{"formula": "hydroxylated wurtzite ZnO(0001) with a bridging OH density of 5.6 × 10¹⁴ cm⁻²", "case": "surface O atom (bonded to H and Zn, and to Ti of the adsorbate; 0.7 Å above the adsorbate-free surface's top heavy atom) beside the adsorbed product of the step O-H* + Ti(OiPr)4 → O-Ti(OiPr)3* + iPrOH, coverage 0.92 per nm²", "xc": "r2SCAN ΔSCF on r2SCAN+rVV10 geometries", "remark": "its lab check passed, but had no case like this; the slab has an unscreened polarization field; the product may have lower forms", "final-state component of the O 1s CLS (referenced to the substrate line) [eV]": 1.06}